Simulation summary

1. AlAs (space group F-43m), perfect screw dislocation, Burgers vector 1/2⟨110⟩, line along ⟨110⟩, lowest core structure found, dipole array with cores 19 Å apart: dielectric-dependent r2SCAN hybrid on r2SCAN geometries (remark: not checked against measurements; a split core, whose energy depends on the cell; the lowest core is split in two, so its energy depends on the cell) average dislocation energy per unit length for two non-identical cores, core and elastic terms included 0.814 eV/Å
2. cubic Au (space group Fm-3m), 60° 1/2⟨110⟩ dislocation, b ∥ ⟨110⟩ with b = 1/2⟨110⟩, ξ ∥ ⟨110⟩, (111) glide plane, periodic array of dipoles with cores spaced 22 Å: RPBE on PBEsol geometries (remark: not checked against measurements) E_core + Eel per unit length of dislocation 0.250 eV/Å